K3OI in Pm-3m by r2SCAN meta-GGA → shear modulus G 15 GPa, E-modulus 36 GPa
Mg2GeSe3 in No. 44 by r2SCAN+rVV10 → shear modulus G 42 GPa, E-modulus 103 GPa
HgThTeO6 in No. 19 by DFT (PBEsol) → shear modulus G 27 GPa, E-modulus 75 GPa
Li2Ti3N4 in No. 166 by r2SCAN meta-GGA → shear modulus G 150 GPa, E-modulus 351 GPa